a free-standing (101) film of 5 cation layers cut from tetragonal (P42/nmc) HfO2 (indexed on a 3.6 × 3.6 × 5.2 Å cell, with 5 H2O taken up on each face per 45 Å² cell) was studied in r2SCAN+rVV10 (remark: not checked against measurements; it may have no barrier to the lower form; only metastable), where its mean bond distance from surface OH to its 2 neighbouring cations equals 2.14 angstrom, its mean net Bader charge of OH bridging 2 cations at the surface equals -0.69 e, its mean Bader charge on H2O at the surface with no bonds to cations equals 0.00 e, its mean metal–ligand bond length of surface H2O species attached to 1 metal centre equals 2.26 angstrom and its mean net Bader charge of H2O attached to 1 cation at the surface equals 0.01 e.

Within r2SCAN+rVV10, a freestanding Hf0.5Zr0.5O2 membrane with (111) faces and 5 cation layers, derived from the polar oIII polymorph (Pca2_1) (polar axis c, Hf and Zr in alternate planes, with 5 H2O taken up on each face per 45 Å² cell) (remark: not checked against measurements) is found to have an average bond length of OH coordinated to 2 cations on the positively polarized surface of 2.20 angstrom, an average Bader charge qB of OH bridging 2 cations on the positively polarised face of -0.71 e, an average bond length of OH coordinated to 3 cations on the positively polarized surface of 2.30 angstrom, an average Bader charge qB of OH bridging 3 cations on the positively polarised face of -0.70 e, a mean Bader charge of H2O bound to no cations (at the polarization's positive face) of -0.02 e and a mean bond distance to the cation for 1-coordinate H2O on the positively polarised face of 2.36 angstrom.

Within r2SCAN+rVV10, a free-standing (101) film of 5 cation layers cut from tetragonal (P42/nmc) ZrO2 (indexed on a 3.6 × 3.6 × 5.2 Å cell, with 1 HCl taken up on each face per 45 Å² cell) (remark: not checked against measurements) is found to have a mean bond distance from surface OH to its 2 neighbouring cations of 2.26 angstrom and a mean net Bader charge of OH bridging 2 cations at the surface of -0.72 e.